First-principles data

Within HSE06 hybrid DFT, Auᵢ diffusion in ordered zincblende SiGe in F-43m, No. 216 (q = -1) is found to have a 3D migration barrier of 0.84 eV. Ag migration by the interstitial mechanism in ZrO2 (monoclinic, charge +2, unpaired electrons: 1) was studied in RPA+ on HSE06's orbitals (remark: this method missed its lab check), where its 3D migration barrier equals 2.80 eV.